First-principles data

We ran r²SCAN+D4 on AgTe2 (space group P-3m1, no. 164) and found that its spin polarisation of the current, negative for the minority spin is 0.00 %, its root-mean-square Fermi velocity is 10.15 10⁵ m/s, its plasma frequency along a is 6.47 eV, its plasma frequency along b is 6.47 eV, its plasma frequency along c is 7.77 eV and its lowest plasma frequency of any direction is 6.47 eV.
When 1T-TiTe2 (space group P-3m1) is calculated with r2SCAN, the spin polarisation of the current, negative for the minority spin is 0.00 %, the lowest plasma frequency of any direction is 1.99 eV, the highest plasma frequency of any direction is 3.37 eV, the resistivity times mean free path is 27.1 10⁻¹⁶ Ω m², the resistivity times mean free path, along the best axis is 21.2 10⁻¹⁶ Ω m² and the resistivity times mean free path, along the worst axis is 60.7 10⁻¹⁶ Ω m².